Computed values

r²SCAN+rVV10 run on unpassivated GaN(10-10) surface, etch step (*N)2(*NH)GaCl → the surface without it + GaCl(g) (GaCl leaving; once the site has reacted with 1 HCl), 0.99 nm² cell finished: E_HOMO (slab, before reaction, vs. vacuum) = -6.34 eV, slab LUMO energy vs. vacuum before the reaction step = -4.35 eV, highest occupied energy level of the slab relative to vacuum after the reaction step and removal of any gaseous product = -5.53 eV, lowest unoccupied orbital energy ε_LUMO of the slab relative to E_vac (post-step, any volatile product removed) = -5.02 eV
rev-vdW-DF2//r²SCAN+rVV10 run on β-Si3N4(0001) with 6.0 NH2 and 6.0 NH per nm², reaction N-H* + SiH2(NEt2)2 → N-SiH(NEt2)2* + H2 (first ligand exchange), 1.50 nm² cell (remark: not checked against measurements) finished: ΔE_ads of the pre-reaction complex (negative when bound) = -0.62 eV, ΔE_rxn (separated reactants → separated products) = -0.87 eV, reaction energy at the best site found, after byproduct desorption and relative to the separated reactants = -1.07 eV, energy change on going from infinitely separated reactants to surface-bound products, before any desorb = -0.93 eV, desorption energy E_des of the gaseous product = 0.06 eV
HSE06 (relaxed in HSE06) run on a-In-Zn-O (In:Zn = 5:1) containing an O_i defect, at a site where it rests at charge 0 as a peroxide ion, with O bonded to Zn at 1.95 Å, In at 2.36 Å, and O bonded to Zn at 2.12 Å, In at 2.15 Å (remark: a learned potential made the glass; not checked against measurements, and a related check on crystals missed; one site in one model) finished: defect correlation energy U_eff = -0.97 eV
ωB97M-V/SMD//B3LYP-D4 with no outer waters run on aqueous [Sb(C6H6O7)(OH)], distorted seesaw, singlet, ligand bound by 1 alcohol O and 2 carboxyl O, protonated at carboxyl O ×2; ligand, in any protonation state: citrate finished: Wiberg bond order from Sb to the ligand's alcohol O = 0.65, lowest antimony–carboxyl oxygen Wiberg bond order = 0.07, maximum Sb–O(carboxyl) Wiberg bond index (WBI) = 0.53, Wiberg bond order of the Sb–hydroxide bond = 0.76
PBEsol run on pristine Si(001)(2×1), band of the symmetric Si-Cl stretch of Cl bonded to Si (one mode per cell) at the reacting site after the step SiH2Cl2(g) → SiHCl2* + H* (at the two atoms of one dimer (bare Ge and bare Ge)), 2.4 nm² cell (remark: the product may have lower forms) finished: bond length averaged over the stretching bonds = 2.055 angstrom
r²SCAN+rVV10 run on amorphous SiO2 with 4.1 OH per nm², dimethylbis(methylcyclopentadienyl)hafnium adsorbed on a full inhibitor layer of acetic acid (bound by AcOH + OH* → C2H3O2* + H2O; 3.4 per nm²), 1.45 nm² cell (remark: not checked against measurements; one patch of a glass that a learned potential made; the slab has a lower form) finished: E_ads of the molecule (negative = bound) = -0.88 eV
LAK on r²SCAN geometries run on amorphous InGaZnO4, In atom (bonded to 5 O; 3.93 Å from the defect) at an O vacancy (charge 0; the missing O was bonded to 1 In, 1 Ga and 2 Zn; nearest metals In at 1.7 Å, Ga at 1.7 Å, Zn at 2.4 Å, Zn at 2.8 Å and In at 3.6 Å) (remark: such values missed their lab check, which had only other elements; a learned potential made the glass; the sign means little, as η is near 1) finished: ¹¹⁵In quadrupolar coupling constant C_Q = 159 MHz
r²SCAN ΔSCF on HSE06 geometries run on a-HfO2/a-Al2O3 stack, Al atom (bonded to 3 O at 1.78 to 1.83 Å and 1 Hf at 3.04 Å; 1.6 Å from the defect's centre; 0.2 Å into the amorphous HfO2 from the interface) at an O vacancy (charge 0; 1.7 Å into the amorphous HfO2 from the interface) in a stack (remark: atoms' shifts narrowly missed their lab check; one small model of the interface; the frozen core made Al's shifts 12% off in test molecules) finished: E_B(Al 2p, with defect) − E_B(Al 2p, same atom without defect) = -1.36 eV
r2SCAN run on N occupying the oxygen site in amorphous 1:1:2 In-Ga-Zn oxide, at an O site originally bonded to Zn at 1.94 Å, Zn at 2.00 Å, In at 2.12 Å, Ga at 2.14 Å, Fermi level at the conduction band minimum, against ½N2 and ½O2 (remark: a learned potential made the glass; not checked against measurements, and a related check on crystals missed; a single hole may be bound too weakly; one site in one model) finished: E^f (q = 0) = 4.52 eV
rev-vdW-DF2 run on adsorbed Cl atom (Cl_ad) on free-standing monolayer 1T-HfS2 (remark: such values missed their lab check) finished: transition level (1-/1+) above E_v = 0.37 eV, transition level (1-/1+) below E_c = 0.85 eV, absolute (+1/-1) transition level (vacuum level = 0) = -6.15 eV
r²SCAN-D4//PBE0-D3(BJ) run on the gas-phase reaction RhCp(CO)(NCMe) → RhCp(CO) + MeCN, NCMe: acetonitrile (remark: not checked against measurements; the program warned about an electronic state; a ground state's spin is unsure) finished: reaction enthalpy for bond cleavage at 298 K = 144.0 kJ mol⁻¹
detailed balance with unit sticking on r²SCAN+rVV10//rev-vdW-DF2 run on HN(CH3)2* on Cu(111) (remark: the same calculation in rev-vdW-DF2 missed its lab check on binding energies) finished: log10 k_des (s⁻¹) at 200 °C = 6.2, log10 k_des (s⁻¹) at 300 °C = 7.9, log10 k_des (s⁻¹) at 400 °C = 9.2
r²SCAN+rVV10 run on clean Ge(100)-p(2×2) with buckled dimers, Cl atom (in Cl3Si; bonded to Si; one of 3 alike) of reacted SiCl4 (split into Cl3Si (on Ge) and Cl (on Ge)), coverage 0.78 per nm² (remark: other products may be lower) finished: d_Cl-Si = 2.04 angstrom, z − z(top heavy atom of the adsorbate-free surface) = 2.7 angstrom
ωB97M-V//ωB97X-D3(BJ) run on the gas-phase dissociative electron attachment e⁻ + TiF2Cl → TiF2⁻ + Cl (remark: not checked against measurements) finished: thermodynamic threshold energy at 0 K = 3.68 eV
rev-vdW-DF2 run on Ru(C2H5)Cl3(ads) → RuCl3(ads) + C2H5(ads) on RuAl(100) with Al termination (remark: this method missed its lab check) finished: forward activation barrier from the adsorbed reactant = 1.43 eV
PBEsol run on Hf0.5Zr0.5O2:(Y,W) in the polar Pca2₁ phase, on 12.5% and 6.25% of cation sites respectively, stress-free, one quasi-random Hf13Zr13Y4W2O64 cell (remark: not checked against measurements) finished: a-axis lattice constant = 5.274 angstrom, unit-cell dimension along the b axis = 5.064 angstrom, unit-cell edge c = 5.086 angstrom